Q: What does r²SCAN give for YMoC2 (Pnma)?
A: The states at the Fermi level per eV per atom of its element (Y 4d) is 0.29, the states at the Fermi level per eV per atom of its element (Mo 4d) is 0.61 and the states at the Fermi level per eV per atom of its element (C 2p) is 0.19.

Q: What does r2SCAN+U+rVV10 give for Fr2MnCl6 (Fm-3m)?
A: The volume is 30.1 Å³/atom.